Simulation summary

Compound; Symmetry; Case; Method; Remark; Result
rhombohedral LaAlO3; R-3c, rhombohedral; complex formed by strontium at the lanthanum position and nitrogen at the oxygen position (Sr(La)–N(O)), charge +2, C1 symmetry, local vibrational mode: the 3rd highest of 3 found about its light atoms; PBEsol at r2SCAN's lattice; "its lab check passed, but had no case like this; may lie within the host's longitudinal optical band"; ν_harm 762 cm^-1
w-AlN; -; complex formed by zirconium at the aluminum position and boron at the aluminum position (Zr(Al)–B(Al)), global-minimum configuration found for each charge state; HSE06 hybrid DFT; not checked against measurements; "lowest eigenvalue of the elastic dipole tensor in charge state 0 (positive for lattice expansion) -6.8 eV; intermediate eigenvalue of the elastic dipole tensor in charge state 0 (positive for lattice expansion) -0.8 eV; elastic dipole tensor, max. principal value (q = 0, > 0 for expansion) 3.9 eV"
cubic InP; F-43m, cubic; complex formed by nitrogen at the phosphorus position and magnesium at the indium position (N(P)–Mg(In)), charge -1, atom: Mg with 1 N at 2.10 Å and 3 P at 2.57 Å, part of the defect; PBEsol ΔSCF on r2SCAN geometries; "such values missed their lab check, which had only other elements; one k-point can split like atoms by about 0.3 eV; the frozen core may make Mg's shifts 10 to 20% too large"; Mg 2p core-level shift with respect to Mg_In in the -1 charge state 0.30 eV
(Y, Ta)-codoped t-Hf0.5Zr0.5O2 (P42/nmc) with dopants on 6.25% and 6.25% of cation sites, respectively; -; epitaxially strained to the (001) plane of the polar phase at 0% biaxial strain, in its own lowest-energy orientation, single Hf14Zr14Y2Ta2O64 SQS; HSE06 on r2SCAN+rVV10 geometries; not checked against measurements; "ΔE_HOMO relative to the polar Pca2_1 film, aligned at the anions -0.15 eV; conduction band minimum relative to that of the polar Pca21 film (aligned at the anions) 0.08 eV"
alpha-cristobalite SiO2 (101) surface carrying 4.9 × 10¹⁴ single silanols/cm²; -; band of the antisymmetric C-H stretch of CH3 bonded to C (8 modes per cell) at the reacting site after the step O-SiMe3* + [AlMe2(OiPr)]2 → O-Al2Me3(OiPr)2* + SiMe4 (earlier: SiMe3(NMe2) binds at O-H and loses NMe2 as HNMe2), simulation cell of 1.6 nm²; DFT (PBEsol); "such values missed their lab check in r2SCAN+rVV10; the product may have lower forms"; harmonic vibrational frequency (intensity-weighted average) 3036 cm^-1
reaction 1/2 [Cu(Me-amd)]2(g) + 1/4 O2(g) → Cu(s) + 2/3 HMe-amd(g) + 1/3 CH3NC(CH3)NCO(g) + 1/6 H2O(g); -; HMe-amd: N,N'-dimethylacetamidine, Me-amd: N,N'-dimethylacetamidinate; ωB97M(2) with measured sublimation enthalpies; the same calculation in ωB97M-V missed its lab check; enthalpy of reaction at 298 K -0.90 eV
Ruddlesden-Popper Sr5Ti4O13 with 2 Al for Ti and 1 O vacancy in 2 formula units; -; lowest arrangement found, stress-free, space group C2, the ideal Ruddlesden-Popper cell's axes a ≤ b, single domain at 0 K and fixed strain; DFT-LDA; the same calculation in r2SCAN+rVV10 missed its lab check; "average static dielectric constant 63.2; static dielectric constant along a 79.5; static κ along the b axis 80.6; static dielectric constant along c 29.4"
clean InAs(110); -; "reaction PH2C(CH3)3(g) → PHC(CH3)3* + H* (dissociative adsorption; PHC(CH3)3 goes to the In atom and H to the As atom) at two bonded surface atoms (bare In and bare As), 1.57 nm² cell"; transition-state theory on r2SCAN+rVV10; this method missed its lab check on barriers; "log10[k(400 °C)/s⁻¹], starting from the adsorbed state 2.5; log10[k(550 °C)/s⁻¹], starting from the adsorbed state 4.4; log10[k(700 °C)/s⁻¹], starting from the adsorbed state 5.7"
gaseous In(OiPr)2; -; name: diisopropoxoindium; binary-encounter-Bethe (BEB) theory on G0W0 levels//ωB97X-D3(BJ); this method missed its lab check; maximum total electron-impact ionization cross section 25.9 Å²
clean Rh(111); -; "C atom (bonded to 3 H and C; one of 3 alike) of intact adsorbed dicobalt hexacarbonyl tert-butylacetylene, surface coverage 1.01 nm⁻²"; RPBE ΔSCF on r2SCAN+rVV10 geometries; "not checked against measurements; partly dissociated, with a bond stretched by over 18%; at best metastable, as a reacted form is lower; a charge-transfer final state, so the main line may lie higher"; core-level C 1s binding-energy shift (relative to C bonded to 3 H and C in gaseous CCTBA, after adding the adsorbate-free surface's work function) -1.32 eV
O_i near the SiO2/Al0.25Ga0.75N interface, both polar faces of Al0.25Ga0.75N; -; 0.5 Å into the amorphous SiO2 from interface 2, the N face, (000-1), of Al0.25Ga0.75N against SiO2, bonded to 1 Ga + 1 Si at charge +2, bonded to 1 Ga + 1 Si at charge -2; r2SCAN meta-GGA; "one site in one model; the defect moves or rebonds away from this site; its depth differs with its charge; the same calculation in HSE06 missed its lab check"; U_eff = E(q+1) + E(q−1) − 2E(q) at q = 0 2.46 eV
TiC; Fm-3m; S trapped at a vacancy of C, S next to 6 Ti, including the vacancy's formation, S taken from S2 gas, removed C referred to the pure element; r2SCAN+rVV10 on rescaled r2SCAN geometries; not checked against measurements; "solution energy without ZPE correction -1.06 eV; solution energy E_sol with r²SCAN ZPE -1.00 eV"
iron-doped 2H-WS2 (P63/mmc) at a doping level of 7.7×10²⁰ atoms/cm³ (4.17% W-site substitution); -; bulk layered compound, periodically repeated neutral dopant, undoped r2SCAN+rVV10 lattice parameters, site symmetry -6m2, scalar-relativistic; TASK on r2SCAN+rVV10 geometries; "not checked against measurements; another form is close in energy, and other methods may prefer it; the valence band edge is ill-defined"; "calculated mean position of the lowest impurity band in the majority spin channel within the gap above E_VBM 0.34 eV; calculated low-energy edge of the first majority-channel impurity band in the forbidden gap, referenced to the valence band edge 0.27 eV; calculated upper edge of the lowest majority-spin in-gap impurity band above the VBM 0.43 eV; lowest in-gap impurity-band filling (majority spin) 0.0 %; Fe site-projected fraction of the lowest majority-channel impurity band in the gap 6 %; share on Fe's neighbours of the lowest majority-spin impurity band in the gap 14 %"
amorphous Ga-Zn-O with Ga:Zn = 2:1; -; "Zn atom (neighbours O at 2.01, 2.07 and 2.21 Å; H at 1.63 and 1.79 Å; nearest metal Ga at 2.95 Å; 1.63 Å from the defect) at an O vacancy holding two H (charge 0; as two H on metals; the missing O was bonded to 2 Ga and 2 Zn; nearest metals Zn at 1.7 Å, Ga at 2.0 Å, Ga at 2.2 Å, Zn at 2.4 Å and Zn at 3.5 Å)"; r2SCAN meta-GGA; "not checked against measurements; a learned potential made the glass; with the core hole its sign may differ"; "initial-state Zn 1s core-level binding energy shift relative to the Zn average in the defect-free film 0.69 eV; change in the atom's initial-state Zn 1s binding energy on introducing the defect 0.32 eV"
gaseous PH2(vinyl); -; name: vinylphosphine; binary-encounter-Bethe (BEB) theory on G0W0 levels//ωB97X-D3(BJ); not checked against measurements; "total electron-impact ionization cross section at 70 eV 9.76 Å²; total electron-impact ionization cross section at 100 eV 9.24 Å²; total electron-impact ionization cross section at 200 eV 7.03 Å²; total electron-impact ionization cross section at 500 eV 3.99 Å²; total electron-impact ionization cross section at 1000 eV 2.39 Å²"
substitutional Ti on Al sites at the NiAl(110)/3C-SiC(111) interface (Si-terminated SiC); -; 1 solute per 1.16 nm², 10:14 surface unit cell match, twist angle 10.9°, SiC strain 1.4% and -0.6%; r2SCAN meta-GGA; "this method missed its lab check; an idealized interface, with no sites tried inside the SiC"; "Rice-Wang change in work of separation per solute atom, solute on the NiAl fracture surface (negative if embrittling) 0.25 eV; change in work of separation per unit area, solute on the NiAl fracture surface 0.03 J/m^2"
SiHCl3 adsorbed on Ni-terminated δ-Ni2Si(100) (axes b < a < c) precovered with 13.4 Si per nm²; -; 1.05 nm² cell; rev-vdW-DF2; -; "internal Cl-Si bond length of the adsorbate 2.04 angstrom; internal Si-H bond length of the adsorbate 1.48 angstrom"
AlH3(N(CH3)3)* on Al/Co-terminated CoAl(110) precovered with 3.3 PF3 nm⁻²; -; A = 0.91 nm²; rev-vdW-DF2; this method missed its lab check on clean surfaces; energy of adsorption (negative = exothermic) -3.43 eV
amorphous In-Ga-Zn oxide (In:Ga:Zn = 1:3:2); -; "Ga atom (bonded to 4 O; 3.20 Å from the defect) (the lower in coupling of 2 such) at an O vacancy holding one H (charge +1; as H on metal; the missing O was bonded to 3 Ga; nearest metals Ga at 1.8 Å, Ga at 1.8 Å, Ga at 3.3 Å, Ga at 3.4 Å and Ga at 3.4 Å)"; r2SCAN meta-GGA; "such values missed their lab check; a learned potential made the glass"; "⁷¹Ga quadrupole coupling C_Q (eQV_zz/h) -18.9 MHz; quadrupolar asymmetry parameter η_Q 0.71"
a-SrTiO3; -; reaction Ti-O + H2 → Ti-H + H-O of one molecule with one Ti-O bond, at one 1.8 Å bond picked as typical, with the attacked Ti bonded to 4 O, and the leaving O to 1 Ti and 4 Sr at angles of 83°, 86°, 106° and 120° to the bond; transition-state theory on r2SCAN+rVV10; "not checked against measurements; a learned potential made the glass; other bonds change too; the search is unsure in glasses with a metal; reducing the cations instead may be far more favourable; the attacked bond doesn't fully break; no tunnelling or back reaction"; "log10(k/s⁻¹) at 400 °C, with the molecule already next to the bond -2.0; base-10 logarithm of the per-bond reaction rate in s⁻¹ under equilibrium with the gas phase (p = 1 bar, T = 400 °C) -6.9; log10(k/s⁻¹) at 900 °C, with the molecule already next to the bond 3.9; base-10 logarithm of the per-bond reaction rate in s⁻¹ under equilibrium with the gas phase (p = 1 bar, T = 900 °C) -1.2"
amorphous In-Zn-O with In:Zn = 1:2; -; "O atom (of a hydroxyl; neighbours Zn at 2.05 Å (which has 4 O), Zn at 2.10 Å (5 O), In at 2.30 Å (6 O); H at 0.969 Å; 0.97 Å from the defect) at interstitial H (charge +1; as a hydroxyl; nearest metals Zn at 2.4 Å, Zn at 2.5 Å, Zn at 2.6 Å, Zn at 2.7 Å and In at 2.7 Å), broadening width 1 eV, energies corrected to reproduce the experimental peak in ZnO"; LAK with a full core hole on r2SCAN geometries; "such values missed their lab check; a learned potential made the glass"; "O K-edge onset energy (σ = 0.25 Mb) 533.05 eV; O K-edge XAS centroid (528–548 eV) 539.30 eV; O K-edge XANES peak energy (peak 1 of 3) 534.9 eV; energy position of oxygen K-edge XANES peak 2 of 3 539.4 eV; O K-edge photoabsorption peak location (no. 3 of 3) 544.1 eV"
COH(a) → OH(a) + C(a), HfN(100), Hf/N termination; -; -; RPBE//rev-vdW-DF2; -; activation energy from the adsorbed reactant 0.06 eV
surface reaction SiH4_ad → SiH3_ad + H_ad on Si-terminated TaSi2(10-12) in the presence of 9.2 coadsorbed Cl per nm²; -; A = 1.53 nm²; rev-vdW-DF2; "this method missed its lab check on clean surfaces' barriers; the layer has a lower arrangement that the search missed; the surface itself rearranges; the layer rearranges into a higher form than its reference, and a lower one may exist; may include a further rebuilding of the surface; the layer is metastable"; TS energy vs. gas-phase reactant 0.75 eV
HfZrO4; Pc, monoclinic; platinum at the hafnium position (Pt(Hf)), polar orthorhombic phase, Hf and Zr in alternate (001) planes, charge -1, spin 1/2, about C1 symmetry, nucleus: Hf with 7 O at 2.06 to 2.25 Å, 3.57 Å from the atom with the most spin; r2SCAN on HSE06 geometries; -; N↑ − N↓ in the atom's Voronoi cell 0.000 electrons
amorphous In-Ga-Zn-O (In:Ga:Zn = 3:2:1); -; "In atom (bonded to 5 O and 1 H; to 6 O without the defect; 1.92 Å from the defect) at an O vacancy holding two H (charge 0; as two H on metals; the missing O was bonded to 2 In and 2 Ga; nearest metals Ga at 1.6 Å, Ga at 1.9 Å, In at 2.9 Å, In at 3.4 Å and In at 3.5 Å)"; r2SCAN meta-GGA; "such values missed their lab check, which had only other elements; a learned potential made the glass; includes a lasting rearrangement of the glass"; "¹¹⁵In nuclear quadrupole coupling constant (C_Q) -282 MHz; quadrupolar asymmetry parameter η_Q 0.74"
MoSi2; I4/mmm; cleavage through a sheet of interstitial O in the (001) plane, C11b structure, 2.44 O per nm² or 1 per 4 primitive cells of the plane, neutral cell, cut between atomic planes 1.33 Å apart, with Si outermost on both sides; r2SCAN meta-GGA; -; cohesive stress at a rigid separation of 2.2 Å 3.89 GPa
clean Sc2O3(111) surface of the bixbyite phase; -; top Sc atom (originally bonded to 5 O) carrying 3 hfac (the surface has 3 H on its O atoms), cell area 1.67 nm²; r2SCAN+rVV10; "a state may be metastable; crowded by its periodic images"; "Bader charge of the Sc atom 2.12 e; Q_Bader(ligands, total) -2.61 e; outward shift of the Sc atom 1.50 angstrom; shortest Sc–surface bond length 1.93 angstrom; remaining surface coordination of the Sc atom, ligands excluded 3"
hydroxylated β-Ga2O3(010), with 5.8 terminal OH and 5.8 bridging OH per nm²; -; reaction O-H* + Ga(acac)3 → O-Ga(acac)2* + Hacac (first ligand exchange), 1.37 nm² cell; rev-vdW-DF2//r2SCAN+rVV10; "r2SCAN+rVV10 missed its lab check on barriers; the path ends above the lowest product, and the step's own rise may be far lower"; overall energy barrier including desorption (largest rise from any state to a later one) 1.19 eV
ligand-transfer intermediate in the gas-phase reaction Co(CH2CHCH2)(CO)3 + BCl3 → CoCl(CO)3 + BCl2CH2CHCH2; -; in the singlet state, with the new bonds and those yet to be cleaved; ωB97M-V//ωB97X-D3(BJ); not checked against measurements; H − H(separated reactants) at 298 K -29.4 kJ mol⁻¹
a Si vacancy with added H near the interface of amorphous SiO2 on amorphous InGaZnO4; -; 1.8 Å into the amorphous SiO2 from interface 1; r2SCAN meta-GGA; "one site in one model; includes a wider rearrangement of the stack; the same calculation in HSE06 missed its lab check"; (+1/-1) charge transition level above the a-InGaZnO4 VBM 1.08 eV
amorphous Ga-Zn-O with Ga:Zn = 1:5; -; "Ga atom (bonded to 4 O; 3.93 Å from the defect) at an O vacancy holding one H (charge -1; as H on metal; the missing O was bonded to 4 Zn; nearest metals Zn at 1.9 Å, Zn at 2.0 Å, Zn at 2.1 Å, Zn at 2.2 Å and Zn at 3.4 Å)"; HSE06 on r2SCAN geometries; "such values missed their lab check; a learned potential made the glass; it may ionize in a larger cell; metals trap two of the electrons, and in HSE06 such forms are almost never as stable as charge +1"; ⁷¹Ga quadrupole coupling C_Q (eQV_zz/h) 13.3 MHz
amorphous ZrO2 on amorphous SiO2; -; "Zr atom (bonded to 7 O at 1.98 to 2.39 Å; 2.9 Å from the defect's centre; 0.9 Å into the amorphous ZrO2 from the interface) at an O vacancy (charge +1; spin moment 1 μB; 2.8 Å into the amorphous ZrO2 from the interface) in a stack"; HSE06 ΔSCF; "atoms' shifts narrowly missed their lab check; one small model of the interface; the mean of any spin-split line; includes a wider rearrangement of the stack; atoms move off their sites"; zirconium 3d binding energy minus its average over the interior of the amorphous ZrO2 lacking the defect -1.07 eV